Calculations on the reaction Si-CH3 + NH3 → Si-NH2 + CH4 of one molecule with one Si-CH3 bond in hydrogenated amorphous silicon carbonitride (SiCN:H) with 39% H (modelled as Si36N22C28H54) (at one 1.87 Å bond picked as typical, with the attacked Si bonded to 2 N and 2 C, and the leaving C to 3 H and 1 Si at angles of 110°, 111° and 113° to the bond) with PBE0-D3(BJ) on r2SCAN+rVV10 geometries (remark: the glass is a bond-switching model) yield a calculated Γ-point band gap of the cell before the molecule is introduced of 5.67 eV, a calculated band gap Eg of the simulation cell (Γ point, pre-reactive complex) of 5.62 eV, a calculated transition-state band gap at Γ of 5.40 eV and a calculated Γ-point electronic gap of the cell in the reaction's final state of 5.66 eV.

With r2SCAN+rVV10, we obtain for the reaction Si-O + H2O → Si-OH + H-O of one molecule with one Si-O bond in borosilicate glass (BSG) with 4 B atoms per 15 Si atoms (Si30B8O72 cell) (site selected as typical, Si–O distance 1.62 Å, first shell of 4 O for the attacked Si and 2 Si for the leaving O, Si–O–Si = 136°) (remark: the glass is a bond-switching model; the highest of 2 saddles) a calculated transition-state band gap at Γ of 6.06 eV.